crystal & symmetry & case & theory & remark & ⁵⁹Co isotropic hyperfine parameter a [MHz] & ⁵⁹Co dipolar hyperfine term A$_{dip}$ (A$_{∥}$ = A$_{iso}$ + 2A_dip) [MHz] \\
\hline
cubic GaAs & - & cobalt replacing gallium, charge -1, spin 3/2, about Td symmetry, nucleus: Co with 4 As at 2.42 Å, part of the defect and with the most spin & DD-PBE0 on HSE06 geometries & transition-metal guests' couplings missed their lab check; the orbital term is left out, and may be large & -66.2 & 0.00 \\
zinc-blende SiGe & - & cobalt replacing silicon, an ordered alloy, charge -2, spin 3/2, about Td symmetry, nucleus: Co with 4 Ge at 2.36 Å, part of the defect and with the most spin & DD-PBE0 on HSE06 geometries & transition-metal guests' couplings missed their lab check; the orbital term is left out, and may be large & -47.5 & 0.00 \\
tetragonal SrTiO$_{3}$ & - & cobalt replacing titanium, charge -2, spin 3/2, about Ci symmetry, nucleus: Co with 6 O at 2.05 Å, part of the defect and with the most spin & PBEsol on HSE06 geometries & transition-metal guests' couplings missed their lab check; some of the distortion may be the host's own; the orbital term is left out, and may be large & -145 & 35.4 \\
α-Al$_{2}$O$_{3}$ & - & interstitial cobalt atom, charge +1, spin 1, about S6 symmetry, nucleus: Co with 6 O at 2.05 Å and 2 Al at 2.18 Å, part of the defect and with the most spin & PBEsol on HSE06 geometries & transition-metal guests' couplings missed their lab check; the orbital term is left out, and may be large & -160 & -22.3 \\
HfZrO$_{4}$ & Pc & cobalt replacing hafnium, polar orthorhombic phase, Hf and Zr in alternate (001) planes, charge +1, spin 1, about C1 symmetry, nucleus: Co with 6 O at 1.85 to 1.95 Å, part of the defect and with the most spin & PBEsol on HSE06 geometries & transition-metal guests' couplings missed their lab check; a lower, rearranged state exists; the ground state is unsure; another electronic state than HSE06's; the orbital term is left out, and may be large & -84.2 & -57.7 \\